Formula	Space group	System	Method	Remark	Height of the crossing point above the initial-state minimum in the configuration coordinate diagram, electron capture at q = -1 [eV]
4H-SiC	P63mc	Sc on Si's site next to interstitial H, on the quasi-cubic site of Si, net spin 1 μB at charge -1 and 0 μB at charge -2, in a metastable form at charge -1	HISS	one charge is never the lowest (negative U); such barriers missed their lab check, and real ones can be far lower	0.12